Simulation summary

| Crystal | Theory | Remark | Result |
|---|---|---|---|
| glassy As₁₉Ge₃₈Se₄₃ | DFT (r2SCAN) | a learned potential made the glass | static k value 14.3 |
| glassy Si₀.₅₃Al₀.₄₇OxNy (N/(N+O) = 0.39) | DFT (r2SCAN) | a learned potential made the glass | static k value 7.67 |
| glassy Al₀.₃₇Sc₀.₃₄Hf₀.₂₉O₁.₆₄₅ | r2SCAN with HSE06's shift | a learned potential made the glass | computed Tauc gap 5.67 eV; n at 633 nm 1.958 |
| amorphous Sn53In47 oxide | DFT (r2SCAN) | a learned potential made the glass | static k value 14.8 |